Simulation summary

We ran r2SCAN on PdF₃ [R3̄c, #167] (+3.6% biaxial strain in (101̄0), no Poisson relaxation) and found that its average DOS within approximately ±0.2 eV of the Fermi level is 0.528 states/eV per atom, its E(ε) − E(0) is 7.990 meV per atom and its average in-plane normal stress (+ tensile, − compressive) is 3.405 GPa.